First-principles data

formula; case; theory; r_min(Ta-Ta) within the cluster [angstrom]; minimum distance to surface Te atoms [angstrom]; net Bader charge of the cluster [e]; ms of the cluster (Hirshfeld, net) [μ_B]; cluster/support interaction energy with the isolated cluster kept at its adsorbed geometry (positive for attraction) [eV]
a 5-atom Ta cluster on monolayer MoTe2; lowest heaped or upright form; r2SCAN+rVV10; 2.55; 2.73; 1.60; 1.0; 4.88